{"formula": "In₃Y₄BN₈", "sg": "P3m1, No. 156", "case": "at p = 10 GPa", "xc": "HLE17", "remark": "doubtful", "hole eff. mass (directional harmonic avg.) [m0]": 6.145}
{"formula": "VZrInAl", "sg": "P4mm, No. 99", "xc": "DFT-PBEsol", "remark": "doubtful", "⟨v_F⟩ [10⁵ m/s]": 3.004}
{"formula": "LaSmRh₄Si₄", "sg": "Cmmm, No. 65", "xc": "DFT-HSE06", "D(E) averaged from about 0.2 eV below to about 0.2 eV above E_F [states/eV per atom]": 0.349, "spin polarization near the Fermi level [%]": 9.65}
{"formula": "Zn₈Sn", "sg": "I4/mmm, No. 139", "xc": "DFT (LDA)", "atomic volume [Å³ per atom]": 14}
{"formula": "WZnSi₂", "sg": "I4̄m2, No. 119", "xc": "DFT-r2SCAN", "ΔE_f [eV per atom]": 0.3}
{"formula": "Ba2FeBiO6", "sg": "Fm-3m", "xc": "PBEsol+SOC", "remark": "not the ground state", "magnetic moment per atom [μB/atom]": 0.3}
{"formula": "LaF₃", "sg": "P6₃/m, No. 176", "xc": "PET-OMat-S+D3(BJ) (machine-learned potential)", "B_0 [GPa]": 50, "observed": "LaF3 (tysonite, P-3c1): bulk modulus = 104.9 GPa"}
{"formula": "AlSb", "sg": "P63/mmc", "xc": "WC", "D(E) averaged from about 0.2 eV below to about 0.2 eV above E_F [states/eV per atom]": 0.370, "⟨v_F⟩ [10⁵ m/s]": 8.211}
{"formula": "C₂H₆N₁₀O₂", "sg": "P1̄, No. 2", "xc": "HSEsol", "remark": "doubtful", "m_e* [m0]": 2.68}
{"formula": "PtFe₆Ni₇", "sg": "P4/mmm, No. 123", "case": "at p = 4.5 GPa", "xc": "DFT-r2SCAN", "D(E) averaged from about 0.4 eV below to about 0.4 eV above E_F [states/eV per atom]": 0.719, "spin polarization near the Fermi level [%]": -56.51, "largest local magnetic moment (spin contribution) [μ_B]": 2.945}
{"formula": "LiNbRuPb", "sg": "F-43m", "xc": "DFT (LDA)", "atomic volume [Å³ per atom]": 16}
{"formula": "V₂WO₈", "sg": "Cmm2, No. 35", "case": "(001) in-plane biaxial strain of +1%", "xc": "DFT-r2SCAN", "cell length a [Å]": 3.730, "length of lattice vector b [Å]": 19.46, "D_calc [g/cm3]": 4.816, "average nearest-neighbor distance ⟨d_NN⟩ [Å]": 1.752, "maximum distance from V to its first-shell neighbors [Å]": 2.008, "ε_zz (z normal to the (001) plane) [%]": -1.034}
{"formula": "AsSO", "sg": "I4/mmm, No. 139", "xc": "DFT (LDA)", "D(E) averaged from about 0.2 eV below to about 0.2 eV above E_F [states/eV per atom]": 0.121}
{"formula": "Ta3Co7FeAl", "sg": "P3m1", "xc": "PET-OMat-S (machine-learned potential)", "atomic volume [Å³ per atom]": 12}
{"formula": "C₄H₂₀Cl₆Ir₂O₆", "sg": "P1̄, No. 2", "case": "(001) in-plane biaxial strain of +0.8%", "xc": "HSE06+D3(BJ)", "computed lowest direct band-gap energy E_dir [eV]": 3.790}
{"formula": "Mo2WN", "sg": "P63/mmc", "xc": "DFT-r2SCAN", "D(E) averaged from about 0.2 eV below to about 0.2 eV above E_F [states/eV per atom]": 0.616}